Q: What does GGA-PBEsol give for Sc₂TaNbO₈ (P2, no. 3)?
A: The G_VRH is 69.99 GPa, the VRH Young's modulus is 185.8 GPa, the Poisson's ratio (Voigt–Reuss–Hill average) is 0.328, the polycrystalline longitudinal sound velocity is 6.798 km/s and the polycrystalline transverse sound velocity is 3.443 km/s.

Q: What does PET-MAD-S 1.6 (machine-learned potential) give for NaIrTe2 (R3m)?
A: The G_VRH is 14.37 GPa, the VRH Young's modulus is 39.30 GPa, the single-crystal elastic constant C11 is 99.81 GPa, the single-crystal elastic constant C12 is 39.58 GPa, the single-crystal elastic constant C13 is 30.73 GPa and the single-crystal elastic constant C33 is 60.39 GPa.

Q: What does PET-OMat-S (machine-learned potential) give for CoIrGe2 (Pmn21)?
A: The G_VRH is 64.25 GPa, the VRH Young's modulus is 169.8 GPa, the ω_max(Γ) of the simulation cell is 275.5 cm⁻¹, the ΔH_mix relative to CoGe (Pnma) and IrGe (Pnma) is 4.399 meV per atom, the Poisson's ratio (Voigt–Reuss–Hill average) is 0.322 and the polycrystalline longitudinal sound velocity is 4.694 km/s.

Task: estimate the PET-MAD-S 1.6 (machine-learned potential) result for In₃Ga₃As₄Sb₂ (P3m1, no. 156).
Answer: G_VRH 27.83 GPa, VRH Young's modulus 71.19 GPa, single-crystal elastic constant C11 92.98 GPa, single-crystal elastic constant C12 34.42 GPa, single-crystal elastic constant C13 29.61 GPa and single-crystal elastic constant C33 110.2 GPa

Q: What does MACE-MPA-0 (machine-learned potential) give for Cd₃HgSb₄As₃P (R3m, no. 160)?
A: The G_VRH is 4.61 GPa, the VRH Young's modulus is 12.85 GPa, the single-crystal elastic constant C11 is 43.95 GPa, the single-crystal elastic constant C12 is 22.10 GPa, the single-crystal elastic constant C13 is 11.78 GPa and the single-crystal elastic constant C33 is 21.29 GPa.

Q: What does PET-MAD-S 1.6 (machine-learned potential) give for ZnCd₅S₂Te₄ (P3m1, no. 156)?
A: The G_VRH is 15.96 GPa, the VRH Young's modulus is 42.80 GPa, the single-crystal elastic constant C11 is 66.79 GPa, the single-crystal elastic constant C12 is 33.47 GPa, the single-crystal elastic constant C13 is 30.78 GPa and the single-crystal elastic constant C33 is 79.47 GPa.

Task: estimate the PET-OMAD-S (machine-learned potential) result for GaAl₂B₂As₅ (Imm2, no. 44).
Answer: G_VRH 49.34 GPa, VRH Young's modulus 124.5 GPa, Poisson's ratio (Voigt–Reuss–Hill average) 0.261, Vickers hardness (empirical model) 7.451 GPa, polycrystalline longitudinal sound velocity 5.768 km/s and polycrystalline transverse sound velocity 3.279 km/s

Task: estimate the GGA-PBEsol result for Mg₃SeTe₂ (I-4m2, no. 119).
Answer: G_VRH 12.49 GPa, VRH Young's modulus 33.92 GPa, single-crystal elastic constant C11 61.05 GPa, single-crystal elastic constant C12 24.86 GPa and single-crystal elastic constant C13 34.90 GPa

Q: What does PET-OMat-S (machine-learned potential) give for Sc2YN3 (Cmcm)?
A: The G_VRH is 133.2 GPa, the VRH Young's modulus is 317.9 GPa, the Poisson's ratio (Voigt–Reuss–Hill average) is 0.194, the polycrystalline longitudinal sound velocity is 8.523 km/s, the polycrystalline transverse sound velocity is 5.252 km/s and the Debye temperature (elastic) is 740.2 K.

Q: What does PET-OMat-S (machine-learned potential) give for CsCd₄P₃ (P4/mmm, no. 123)?
A: The G_VRH is 14.48 GPa, the VRH Young's modulus is 36.84 GPa, the single-crystal elastic constant C11 is 69.39 GPa, the single-crystal elastic constant C12 is 13.93 GPa, the single-crystal elastic constant C13 is 10.97 GPa and the single-crystal elastic constant C33 is 40.11 GPa.

Task: estimate the GGA-PBEsol result for Cs6OS2 (P-3m1).
Answer: G_VRH 6.82 GPa, VRH Young's modulus 18.24 GPa, single-crystal elastic constant C11 31.58 GPa, single-crystal elastic constant C12 10.88 GPa, single-crystal elastic constant C13 13.94 GPa and single-crystal elastic constant C33 27.96 GPa

Q: What does rev-vdW-DF2 give for SbSeS (Cm, no. 8)?
A: The G_VRH is 13.14 GPa, the VRH Young's modulus is 33.73 GPa, the ω_max(Γ) of the simulation cell is 346.9 cm⁻¹ and the Poisson's ratio (Voigt–Reuss–Hill average) is 0.284.

Task: estimate the r²SCAN result for V₃CrRu₄ (Im-3m, no. 229) (remark: doubtful).
Answer: G_VRH 113.0 GPa, VRH Young's modulus 294.4 GPa, ω_max(Γ) of the simulation cell 275.5 cm⁻¹, Poisson's ratio (Voigt–Reuss–Hill average) 0.302, polycrystalline longitudinal sound velocity 6.506 km/s and polycrystalline transverse sound velocity 3.463 km/s

Q: What does GGA-PBEsol give for HgZn₇S₆Te₂ (P3m1, no. 156)?
A: The G_VRH is 26.62 GPa, the VRH Young's modulus is 70.29 GPa, the single-crystal elastic constant C11 is 100.6 GPa, the single-crystal elastic constant C12 is 49.87 GPa, the single-crystal elastic constant C13 is 40.50 GPa and the single-crystal elastic constant C33 is 125.0 GPa.

Q: What does PET-OMat-S (machine-learned potential) give for Al₂TeS (R3m, no. 160) (remark: doubtful: it relaxed to a cell whose proportions differ from the given one's by over 8%)?
A: The G_VRH is 11.12 GPa, the VRH Young's modulus is 27.39 GPa, the single-crystal elastic constant C11 is 70.63 GPa, the single-crystal elastic constant C12 is 19.99 GPa, the single-crystal elastic constant C13 is 11.63 GPa and the single-crystal elastic constant C33 is 8.22 GPa.

Q: What does Stillinger-Weber (force field) give for CdZn4SeTe4 (R3m)?
A: The G_VRH is 22.00 GPa, the VRH Young's modulus is 58.06 GPa, the single-crystal elastic constant C11 is 81.56 GPa, the single-crystal elastic constant C12 is 38.51 GPa, the single-crystal elastic constant C13 is 37.54 GPa and the single-crystal elastic constant C33 is 92.60 GPa.

Q: What does GGA-PBEsol give for MgHg₄S₅ (I-4m2, no. 119)?
A: The G_VRH is 16.01 GPa, the VRH Young's modulus is 44.07 GPa, the single-crystal elastic constant C11 is 88.11 GPa, the single-crystal elastic constant C12 is 38.95 GPa, the single-crystal elastic constant C13 is 53.41 GPa and the single-crystal elastic constant C33 is 67.96 GPa.

Q: What does PET-OMat-S+D3(BJ) (machine-learned potential) give for KLi₂LaP₂ (P-3m1, no. 164)?
A: The G_VRH is 32.31 GPa, the VRH Young's modulus is 76.42 GPa, the single-crystal elastic constant C11 is 104.2 GPa, the single-crystal elastic constant C12 is 14.58 GPa, the single-crystal elastic constant C13 is 20.52 GPa and the single-crystal elastic constant C33 is 54.65 GPa.

Q: What does GGA-PBEsol give for Cd3ZnS3Te (P3m1)?
A: The G_VRH is 16.18 GPa, the VRH Young's modulus is 44.25 GPa, the single-crystal elastic constant C11 is 75.56 GPa, the single-crystal elastic constant C12 is 44.70 GPa, the single-crystal elastic constant C13 is 40.45 GPa and the single-crystal elastic constant C33 is 101.9 GPa.

Task: estimate the GGA-PBEsol result for Na₄Au₂PSb (Amm2, no. 38).
Answer: G_VRH 15.99 GPa, VRH Young's modulus 41.04 GPa, Poisson's ratio (Voigt–Reuss–Hill average) 0.283, polycrystalline longitudinal sound velocity 3.041 km/s and polycrystalline transverse sound velocity 1.673 km/s

Q: What does GGA-PBEsol give for NaRa₂O₆Br (Fm-3m, no. 225)?
A: The G_VRH is 46.15 GPa, the VRH Young's modulus is 117.2 GPa, the single-crystal elastic constant C11 is 139.9 GPa, the single-crystal elastic constant C12 is 57.52 GPa and the single-crystal elastic constant C44 is 49.79 GPa.

Task: estimate the PET-OMat-S (machine-learned potential) result for Mg₂Ti₃Ag (P4/mmm, no. 123) (remark: doubtful: the cell is unstable against strain in DFT).
Answer: G_VRH 25.05 GPa, VRH Young's modulus 67.79 GPa, single-crystal elastic constant C11 80.72 GPa, single-crystal elastic constant C12 76.54 GPa, single-crystal elastic constant C13 71.32 GPa and single-crystal elastic constant C33 92.20 GPa

Task: estimate the GGA-PBEsol result for SrCdNBr (R-3m, no. 166).
Answer: G_VRH 25.37 GPa, VRH Young's modulus 67.10 GPa, single-crystal elastic constant C11 111.6 GPa, single-crystal elastic constant C12 45.73 GPa and single-crystal elastic constant C13 37.35 GPa

Q: What does MACE-MPA-0 (machine-learned potential) give for TiPtZnIn (F-43m, no. 216)?
A: The G_VRH is 24.06 GPa, the VRH Young's modulus is 68.26 GPa, the single-crystal elastic constant C11 is 142.1 GPa, the single-crystal elastic constant C12 is 138.8 GPa, the single-crystal elastic constant C44 is 72.37 GPa and the Poisson's ratio (Voigt–Reuss–Hill average) is 0.419.

Task: estimate the MACE-MPA-0 (machine-learned potential) result for PbSi₄C₂Ge₃ (Imm2, no. 44).
Answer: G_VRH 23.95 GPa, VRH Young's modulus 64.22 GPa, Poisson's ratio (Voigt–Reuss–Hill average) 0.341, polycrystalline longitudinal sound velocity 4.396 km/s, polycrystalline transverse sound velocity 2.162 km/s and Debye temperature (elastic) 274.8 K

Q: What does rVV10 give for In₄TeSeS₂ (Cm, no. 8)?
A: The G_VRH is 11.87 GPa, the VRH Young's modulus is 30.85 GPa, the ω_max(Γ) of the simulation cell is 267.2 cm⁻¹ and the Poisson's ratio (Voigt–Reuss–Hill average) is 0.300.

Task: estimate the PET-MAD-S 1.6 (machine-learned potential) result for Ru3Al5 (P2/m).
Answer: G_VRH 53.69 GPa, VRH Young's modulus 141.2 GPa, Poisson's ratio (Voigt–Reuss–Hill average) 0.315, polycrystalline longitudinal sound velocity 5.788 km/s, polycrystalline transverse sound velocity 3.010 km/s and Debye temperature (elastic) 403.6 K

Task: estimate the MACE-MPA-0 (machine-learned potential) result for ZrFe₂Ga (Fm-3m, no. 225).
Answer: G_VRH 67.37 GPa, VRH Young's modulus 173.2 GPa, single-crystal elastic constant C11 191.2 GPa, single-crystal elastic constant C12 106.7 GPa, single-crystal elastic constant C44 92.07 GPa and Poisson's ratio (Voigt–Reuss–Hill average) 0.286

Task: estimate the Stillinger-Weber (force field) result for CdHgZn₂Te₄ (P-42m, no. 111).
Answer: G_VRH 18.30 GPa, VRH Young's modulus 48.65 GPa, single-crystal elastic constant C11 67.95 GPa, single-crystal elastic constant C12 40.70 GPa, single-crystal elastic constant C13 36.32 GPa and single-crystal elastic constant C33 64.99 GPa

Task: estimate the PET-OMat-S (machine-learned potential) result for Rh₂CuAl (P4/mmm, no. 123).
Answer: G_VRH 76.98 GPa, VRH Young's modulus 203.2 GPa, Poisson's ratio (Voigt–Reuss–Hill average) 0.320, polycrystalline longitudinal sound velocity 5.593 km/s, polycrystalline transverse sound velocity 2.879 km/s and Debye temperature (elastic) 405.7 K

Task: estimate the PBEsol+D3 result for HgCd₂SSe₂ (P3m1, no. 156).
Answer: G_VRH 12.42 GPa, VRH Young's modulus 34.81 GPa, single-crystal elastic constant C11 80.60 GPa, single-crystal elastic constant C12 50.33 GPa, single-crystal elastic constant C13 46.35 GPa and single-crystal elastic constant C33 85.15 GPa

Task: estimate the PET-OMat-S (machine-learned potential) result for Sc₂RhZn₃ (R-3m, no. 166).
Answer: G_VRH 44.52 GPa, VRH Young's modulus 116.7 GPa, single-crystal elastic constant C11 153.1 GPa, single-crystal elastic constant C12 81.07 GPa, single-crystal elastic constant C13 68.09 GPa and single-crystal elastic constant C33 183.9 GPa